monoclinic HfO2(001) hydroxylated to 7.6 bridged OH groups/nm², surface O atom (bonded to 2 Hf; accepting an H bond from N; 0.8 Å below the adsorbate-free surface's top heavy atom) beside reacted Hf(NMe2)4 (turned into C8H25HfN4 (with H from the slab, on Hf and O)), surface concentration Γ = 0.95 nm⁻²
functional: HSE06 ΔSCF on r²SCAN+rVV10 geometries
remark: its lab check passed, but had no case like this; other products may be lower
O 1s BE (vs. E_vac of the adsorbate-free surface, one-point calibration to experiment): 534.38 eV
O 1s BE shift from the substrate signal: -0.93 eV

α-cristobalite SiO2 (101) with silanol number αOH = 4.9 nm⁻² (single silanols), surface O atom (bonded to Si, and to Mg of the adsorbate; 0.4 Å below the adsorbate-free surface's top heavy atom) beside the adsorbed product of the step Mg-O-H* + HfCl4 → Mg-O-HfCl3* + HCl (earlier: MgCp2 binds at O-H and loses Cp as CpH, then H2O replaces the grafted group's Cp with OH, releasing CpH), surface concentration Γ = 0.61 nm⁻²
functional: HSE06 ΔSCF on r²SCAN+rVV10 geometries
remark: its lab check passed, but had no case like this; the product may have lower forms
O 1s BE (vs. E_vac of the adsorbate-free surface, one-point calibration to experiment): 535.77 eV
O 1s BE shift from the substrate signal: -2.18 eV

a-Si3N4 with 4.3 NH2/nm² and 4.3 NH/nm², O atom (in CH3O3S; bonded to S, and to Si of the surface) of reacted MeSO3H (split into CH3O3S (on Si) and H (on N)), surface concentration Γ = 0.86 nm⁻²
functional: HSE06 ΔSCF on r²SCAN+rVV10 geometries
remark: its lab check passed, but had no case like this; one small patch, and a learned potential made the glass; the surface is metastable, as it has a lower form; other products may be lower
O 1s BE (vs. E_vac of the adsorbate-free surface, one-point calibration to experiment): 537.39 eV

hydroxyl-terminated alpha-Al2O3(0001) with 5.1 terminal and 5.1 bridging OH groups per square nanometer, surface O atom (bonded to 3 Al; 2.4 Å below the surface's top heavy atom; one of 14 alike)
functional: PBEsol ΔSCF on r²SCAN+rVV10 geometries
O 1s core-electron binding energy (CEBE) relative to vacuum after calibration to a single measured line: 536.27 eV
O 1s BE shift from the substrate signal: -0.24 eV

clean a-InGaZnO4 slab, O atom (bonded to H and O; donating an H bond to O) of intact adsorbed H2O2, surface concentration Γ = 0.86 nm⁻²
functional: r²SCAN ΔSCF on r²SCAN+rVV10 geometries
remark: its lab check passed, but had no case like this; one small patch, and a learned potential made the glass; at best metastable, as a reacted form is lower; less sure, as electrons probably drifted into a level that the hole pulls down
O 1s BE (vs. E_vac of the adsorbate-free surface, one-point calibration to experiment): 538.71 eV
O 1s BE shift from the substrate signal: 2.67 eV
O 1s final-state shift vs. the substrate line: 1.34 eV

OH/H-terminated Si(100)-(2×1) (one of each per dimer, all OH on the same side of the dimer row), surface O atom (bonded to H and Si, and to Al of the adsorbate; donating an H bond to O; level with the adsorbate-free surface's top heavy atom) beside intact adsorbed AlEt3, surface concentration Γ = 0.85 nm⁻²
functional: HSE06 ΔSCF on r²SCAN+rVV10 geometries
remark: its lab check passed, but had no case like this
O 1s BE (vs. E_vac of the adsorbate-free surface, one-point calibration to experiment): 537.32 eV

clean (110) surface of molybdenum, O atom (bonded to C and Hf) of intact adsorbed Hf(OMe)4, surface concentration Γ = 0.89 nm⁻²
functional: r²SCAN ΔSCF on r²SCAN+rVV10 geometries
remark: its lab check passed, but had no case like this; the hole is probably overscreened in this small cell
binding energy of the O 1s photoemission line (zero at the Fermi level, calibrated using one measured line): 531.55 eV

amorphous HfO2 on amorphous SiO2, mean line of the regular O atoms inside the amorphous HfO2 in a stack
functional: HSE06 ΔSCF
remark: one small model of the interface
O 1s core-electron binding energy (CEBE) relative to Ev of amorphous HfO2, after one-point calibration to experiment: 527.54 eV

clean (111) surface of rhodium, O atom (bonded to C, and to Rh of the surface; accepting an H bond from O) of intact adsorbed hexafluoroacetylacetone (enol), surface concentration Γ = 1.01 nm⁻²
functional: PBEsol ΔSCF on r²SCAN+rVV10 geometries
remark: its lab check passed, but had no case like this
binding energy of the O 1s photoemission line (zero at the Fermi level, calibrated using one measured line): 530.58 eV